Simulation summary

ThCoC (P42/mmc) by DFT (r2SCAN) => bulk modulus K 138 GPa
3R-tantalum(IV) selenide by r2SCAN+D4 => bulk modulus K 43 GPa [expt.: TaSe2 (phase not stated): bulk modulus 44 GPa]
tetragonal K₂PdSi₅S₁₂ (I4/mcm) by DFT (r2SCAN) => bulk modulus K 15 GPa
hexagonal lanthanum oxysulphide by DFT (r2SCAN) => bulk modulus K 104 GPa
NiV2F12 (P21) by r2SCAN+U+rVV10 => bulk modulus K 24 GPa
orthorhombic NaCa₂Nd₅Al₄O₁₆ (Pmm2) by DFT (r2SCAN) => bulk modulus K 172 GPa
tetragonal Sr₂Hf₃Te₂ (I4/mmm) by DFT (r2SCAN) => bulk modulus K 47 GPa
Hf3Co2CuInSb2 (Imm2) by DFT (r2SCAN) => bulk modulus K 137 GPa